| Crystal | Symmetry | Theory | Density of states within about 0.4 eV of the Fermi level [states/eV per atom] |
|---|---|---|---|
| monostrontium ruthenate | C2221 | r2SCAN | 0.576 |